{"compound": "rhombohedral LuLiTe2(11-20)", "space_group": "R-3m, rhombohedral", "system": "6.3 Å thick film", "method": "PET-OMAD-S (machine-learned potential)", "surface energy [J/m²]": 0.6}
{"compound": "monoclinic AuCsTe2Se", "space_group": "C2/c, monoclinic", "method": "HSE06", "calculated widest gap near the Fermi level [eV]": 1.383, "calculated gap between filled and empty levels [eV]": 1.383}
{"compound": "monoclinic Sr6GeN2(010)", "space_group": "C2/m, monoclinic", "system": "10.5 Å thick film", "method": "optB88-vdW", "work function [eV]": 2.4}
{"compound": "hexagonal Sn2In3CoCa3", "space_group": "P-62m, hexagonal", "method": "vdW-DF2", "density of states within about 0.4 eV of the Fermi level [states/eV per atom]": 0.528}